Computed values

Ca$_2$Au$_3$Zn$_2$ [C2/m] by r2SCAN => mean atomic volume 20.5 Å3/atom
CuMoTeO$_6$ [P-42$_1$m] by r²SCAN+U+rVV10 => shortest Mo–O distance 1.71 angstrom, shortest Te–O distance 1.92 angstrom, shortest Cu–O distance 2.04 angstrom
DyAl$_3$C$_3$ [P6$_3$/mmc] by r2SCAN => elastic modulus c$_{11}$ 368 GPa, elastic modulus c$_{12}$ 84.1 GPa, elastic modulus c$_{13}$ 70.3 GPa, elastic modulus c$_{33}$ 340 GPa, elastic modulus c$_{44}$ 158 GPa
Na$_3$B$_5$O$_9$·H$_2$O [Pca2$_1$] by r2SCAN => bulk modulus B$_0$ 72 GPa
C$_3$H$_5$NS$_2$ [P-1] by r²SCAN+rVV10 => valence-band separation E$_{v1}$ − E$_{v2}$ 0.12 eV
Ba$_{12}$SrAu$_6$ [Im-3] by r2SCAN => nearest-neighbour spacing d(Au–Au) 2.96 angstrom, shortest Ba–Au distance 3.24 angstrom, shortest Ba–Sr distance 4.46 angstrom
YFeRhGe$_2$ [I-4m2] by r2SCAN => Y-site V$_{zz}$ -2.86 ×10²¹ V/m², (V$_{xx}$ − V$_{yy}$)/V$_{zz}$ at the Y site 0.31, Fe-site V$_{zz}$ 1.68 ×10²¹ V/m², (V$_{xx}$ − V$_{yy}$)/V$_{zz}$ at the Fe site 0.23, Rh-site V$_{zz}$ -1.63 ×10²¹ V/m², (V$_{xx}$ − V$_{yy}$)/V$_{zz}$ at the Rh site 0.92
SnGeS$_4$ [C2/m] by r²SCAN+rVV10 => G-modulus 24.4 GPa, elastic modulus 60.4 GPa, lateral contraction ratio ν 0.24, mass density 4.12 g/cm^3, B 26.2 GPa, universal anisotropy index A^U 5.9